First-principles data

crystal & space group & method & result \\
\hline
LaY$_{2}$Au$_{2}$Zn$_{2}$Si$_{4}$ & Immm & r2SCAN & interband ε$_{2}$ at 3 eV 15; interband ε$_{2}$ at 5 eV 8.6 \\
SrZr$_{4}$Te$_{8}$ & C2/m & r2SCAN+rVV10 & main component V$_{zz}$ of the EFG tensor at Sr -5.10 ×10²¹ V/m²; η of the EFG at Sr 0.11; Sr quadrupolar coupling constant C$_{Q}$ (absolute value) 37.6 MHz; highest nuclear quadrupole resonance frequency of strontium 6.26 MHz \\